DFT results

Q: What does HSE06 give for rhombohedral Ca$_{3}$Ag$_{2}$Zn$_{7}$ (space group R$\bar{3}$m) (remark: doubtful: it includes the strain energy of another functional's geometry)?
A: The formation energy from the elements is -0.2 eV/atom.

Q: What does LDA give for rhombohedral Sc$_{2}$GeTe (space group R3m) (remark: doubtful: it includes the strain energy of another functional's geometry)?
A: The formation energy from the elements is -1.0 eV/atom.

Task: estimate the PBEsol result for Y3GaSi3 (space group Imm2).
Answer: formation energy from the elements -0.8 eV/atom

Task: estimate the PBEsol result for monoclinic BaMgAu$_{2}$Cd (space group C2).
Answer: formation energy from the elements -0.6 eV/atom

Task: estimate the r2SCAN+SOC result for hexagonal Y$_{6}$GaSn$_{2}$ (space group P$\bar{6}$2m) (remark: doubtful: it includes the strain energy of another functional's geometry).
Answer: formation energy from the elements -0.6 eV/atom

Q: What does PBEsol give for monoclinic La$_{3}$Tl$_{4}$Sn$_{2}$ (space group C2/m)?
A: The formation energy from the elements is -0.5 eV/atom.

Q: What does PBEsol give for cubic CoPt$_{7}$ (space group Fm$\bar{3}$m)?
A: The formation energy from the elements is 0.0 eV/atom.

Task: estimate the PBEsol result for orthorhombic Hf$_{6}$CoPd$_{2}$ (space group Amm2).
Answer: formation energy from the elements -0.4 eV/atom

Q: What does vdW-DF2 give for LaZnNiGe2 (space group I-4m2) (remark: doubtful: it includes the strain energy of another functional's geometry)?
A: The formation energy from the elements is -0.4 eV/atom.

Task: estimate the r²SCAN result for tetragonal RbKSc$_{2}$As$_{2}$O (space group I4mm).
Answer: formation energy from the elements -1.7 eV/atom

Task: estimate the HSE06 result for ZrAg2In (space group P4mm) (remark: doubtful: it includes the strain energy of another functional's geometry).
Answer: formation energy from the elements -0.1 eV/atom

Q: What does r2SCAN+rVV10 give for tetragonal FrInO$_{2}$ (space group I$\bar{4}$2d)?
A: The formation energy from the elements is -1.7 eV/atom.

Q: What does PET-OMAD-S (machine-learned potential) give for In3Al3P2As4 (space group C222)?
A: The formation energy from the elements is -0.3 eV/atom.

Task: estimate the vdW-DF3-opt1 result for monoclinic La$_{2}$Ir$_{2}$Al$_{3}$ (space group C2/m).
Answer: formation energy from the elements -0.8 eV/atom

Task: estimate the PET-OMat-S (machine-learned potential) result for hexagonal Ca$_{6}$NiAs$_{2}$ (space group P$\bar{6}$2m).
Answer: formation energy from the elements -0.6 eV/atom

Task: estimate the rev-vdW-DF2 result for monoclinic InSbS$_{4}$ (space group P2/m).
Answer: formation energy from the elements -0.4 eV/atom

Q: What does PET-MAD-S 1.6 (machine-learned potential) give for tetragonal LaYAgZn (space group P4mm)?
A: The formation energy from the elements is -0.3 eV/atom.

Q: What does HSE06 give for orthorhombic Zr$_{2}$MoSi$_{6}$ (space group C222) (remark: doubtful: it includes the strain energy of another functional's geometry)?
A: The formation energy from the elements is -0.5 eV/atom.

Task: estimate the PET-OMat-S (machine-learned potential) result for tetragonal LaNi$_{4}$In$_{6}$ (space group I$\bar{4}$2m).
Answer: formation energy from the elements -0.3 eV/atom

Q: What does r2SCAN+D3(BJ) give for orthorhombic ZnInPO (space group Pmc2$_{1}$) (remark: doubtful: it includes the strain energy of another functional's geometry)?
A: The formation energy from the elements is -0.9 eV/atom.

Task: estimate the HSE06 result for orthorhombic Li$_{5}$Y$_{3}$ (space group Amm2) (remark: doubtful).
Answer: formation energy from the elements 0.2 eV/atom

Q: What does vdW-DF-cx give for orthorhombic Ni$_{6}$CuAl$_{5}$ (space group Immm) (remark: doubtful: it includes the strain energy of another functional's geometry)?
A: The formation energy from the elements is -0.6 eV/atom.

Q: What does HSE06 give for BaTaNO2 (space group Imma)?
A: The formation energy from the elements is -2.5 eV/atom.

Task: estimate the PBEsol result for orthorhombic FeCo$_{5}$Ga$_{6}$ (space group Immm).
Answer: formation energy from the elements -0.3 eV/atom

Q: What does PET-MAD-S 1.6 (machine-learned potential) give for rhombohedral Sc$_{2}$BiSe (space group R$\bar{3}$m)?
A: The formation energy from the elements is -1.3 eV/atom.

Q: What does PBEsol give for orthorhombic ScTaC$_{2}$ (space group Pmmn)?
A: The formation energy from the elements is -0.7 eV/atom.

Q: What does HSE06 give for monoclinic Nb$_{8}$Ni$_{3}$Pt (space group C2/m)?
A: The formation energy from the elements is -0.2 eV/atom.

Q: What does HSE06 give for cubic Mo$_{6}$CuPt (space group Pm$\bar{3}$)?
A: The formation energy from the elements is 0.1 eV/atom.

Task: estimate the r2SCAN-L result for rhombohedral Ti$_{2}$VMoC$_{4}$ (space group R3m) (remark: doubtful: it includes the strain energy of another functional's geometry).
Answer: formation energy from the elements -0.6 eV/atom

Task: estimate the PBEsol result for BaPd2Ag4 (space group I4/mmm).
Answer: formation energy from the elements -0.2 eV/atom

Task: estimate the r²SCAN result for a two-dimensional crystal of monoclinic HfTiS$_{2}$Se$_{2}$ (space group Pm) (1 ML) (remark: doubtful: it includes the strain energy of another functional's geometry).
Answer: formation energy from the elements -1.5 eV/atom

Q: What does PET-OMat-S+D3(BJ) (machine-learned potential) give for KNaCdSnS4 (space group I-4)?
A: The formation energy from the elements is -0.9 eV/atom.